Simulation summary

CaP3 (P-1), electrons by r2SCAN with spin–orbit coupling (remark: The undoped crystal's own electrons and holes change the coefficient by 10 μV/K or more up to 10¹⁹ per cm³ at 300 K, up to 10¹⁹ at 600 K and up to 10²⁰ at 900 K, and the second set's often at heavier doping and lower temperature too. Those values hang on the gap, and on giving electrons and holes the same relaxation time. r2SCAN usually makes a gap too narrow. HSE06 gives these bands a gap of 0.33 eV) => highest power factor over relaxation time (with a coefficient of at least 100 microvolt per K, 900 K) 11 ×10¹⁰ W/(m K² s)
ThGa2 (P6/mmm), holes by r2SCAN with spin–orbit coupling (remark: The undoped crystal's own electrons and holes change the coefficient by 10 μV/K or more up to 10²¹ per cm³ at 300 K, up to 10²¹ at 600 K and up to 10²¹ at 900 K, and the second set's often at heavier doping and lower temperature too. Those values, of which some even have their sign reversed, hang on the overlap, and on giving electrons and holes the same relaxation time. r2SCAN can close a real gap) => highest power factor over relaxation time (300 K) 1.3 ×10¹⁰ W/(m K² s), highest power factor over relaxation time (600 K) 1.0 ×10¹⁰ W/(m K² s), highest power factor over relaxation time (900 K) 0.16 ×10¹⁰ W/(m K² s)